r2SCAN meta-GGA run on ScTi7Ni4 in Cm, No. 8, pair in the close arrangement finished: density of electronic states g(E) within roughly 0.4 eV on either side of the Fermi level = 1.121 states/eV per atom, defect–defect interaction energy (negative if attractive) = -0.253 eV
PET-MAD-S 1.6 (machine-learned potential) run on LaCu3Ga4 in P4/mmm, No. 123, neutral gallium vacancy (V_Ga), vs. pure elements, 32 atoms/cell finished: defect formation enthalpy ΔH_f = 1.54 eV
r2SCAN meta-GGA run on La2AuCu2 in P4/mbm, No. 127, neutral native copper interstitial (Cu_i), calculated in a cell of 30 atoms finished: maximum atomic displacement in the host lattice = 1.111 angstrom
DFT (PBEsol) run on In5NAsPSb2 in Pm, No. 6 finished: atomic volume = 27.3 A^3/atom